DFT results

Compound & Space group & Case & Functional & Shortest Si–B bond length at peak stress among bonds present in the unstrained crystal [Å] & Largest separation of initially neighbouring silicon and boron atoms at the highest stress reached [Å] & Shortest interatomic distance d(Si–Si) at the highest stress for pairs that were neighbours before straining [Å] & max. Si-Si interatomic distance at max. stress (zero-strain neighbor list) [Å] \\
\hline
Si & Fd$\bar{3}$m, No. 227 & periodically ordered alloy containing 1 B_Si per 16 Si lattice sites, neutral Si$_{15}$B supercell, space group F$\bar{4}$3m, uniaxial tension along [111], all other stress components relaxed & r2SCAN & 2.06 & 2.87 & 2.36 & 2.68 \\